| Crystal | Functional | B/G | Longitudinal sound velocity [km/s] | Transverse acoustic velocity [km/s] | v_m [km/s] | T_D [K] | Theoretical minimum κ_L [W/mK] | experiment |
|---|---|---|---|---|---|---|---|---|
| anhydrite (calcium sulphate) | DFT-r2SCAN | 2.04 | 6.19 | 3.37 | 3.76 | 479 | 1.3 | longitudinal speed of sound 6.15 km/s (anhydrite), transverse speed of sound 3.4 km/s (anhydrite) |